compound & space group & system & functional & result \\
\hline
PdO₂F₅ & P1, #1 & under uniaxial strain of -2.4% in the [001] direction & r2SCAN+D3(BJ) & lattice constant a 3.986 Å; lattice constant b 4.812 Å; lattice constant c 6.035 Å; density 3.981 g/cm³; mean distance to the nearest neighbour 1.730 Å; shortest distance from F to its first shell of neighbours 1.895 Å \\
Al₄InN₂P₃ & R3m, #160 & (0001) biaxial strain, ε_∥ = +2%, ε_⊥ = 0 & optPBE-vdW & energy relative to the unstrained cell 9.233 meV/atom; mean in-plane stress, positive in tension 4.078 GPa \\
W₂TiTaSi₄C₈ & Cm, #8 & - & LDA & density of states within about 0.4 eV of the Fermi level 0.343 states/eV per atom \\
ReHfS₂Se₂ & P3̄m1, #164 & - & rVV10 & density 7.357 g/cm³; mean distance to the nearest neighbour 2.566 Å; lattice constant a 3.605 Å; lattice constant c 11.77 Å; mean distance from the Re site to its 6 nearest neighbours 2.572 Å \\